First-principles data

r²SCAN on r²SCAN+rVV10 geometries gives a surface Cu atom (bonded to 11 Cu, and to Zn of the adsorbate; 1.1 Å below the adsorbate-free surface's top heavy atom) beside the adsorbed product of the step ZnEt2 → ZnEt* + Et* on bare Cu(110) slab (θ = 0.93 nm⁻²) (remark: the product may have lower forms) a ground-state QTAIM charge of Cu of -0.01 e and a Bader charge of Cu with the core hole (hole charge included) of 0.52 e.